First-principles data

Task: estimate the DFT (r2SCAN) result for AuMn2N (No. 11).
Answer: electronic density of states at the Fermi level N(E_F) 0.34 per eV per atom

Q: What does DFT (r2SCAN) give for Co5V2Ta (No. 139)?
A: The E_f is -0.1 eV atom⁻¹.

Q: What does DFT (r2SCAN) give for Sn3Hf4Sc2N3 (No. 15)?
A: The ρλ product along the least favorable axis is 26.5 ×10⁻¹⁶ Ω m².

Q: What does r²SCAN+U give for Cr3Mn5Li3O16 (No. 8)?
A: The magnetization is 0.77 T.